Simulation summary

According to MACE-MPA-0 (machine-learned potential), orthorhombic TiRuNi3Co3 (space group Amm2) (remark: without LO-TO splitting) has a top zone-centre optical mode of 246 cm-1.
According to PET-OMat-S (machine-learned potential), Cs2CdPH (space group P21/m) (remark: without LO-TO splitting) has a top zone-centre optical mode of 1085 cm-1.
According to MACE-MPA-0 (machine-learned potential), tetragonal Nb3Mn2Pd (space group P4/mmm) (remark: without LO-TO splitting) has a top zone-centre optical mode of 246 cm-1.
According to r2SCAN+D3(BJ), monoclinic CI2OS (space group P21/c) (remark: without LO-TO splitting) has a top zone-centre optical mode of 1820 cm-1.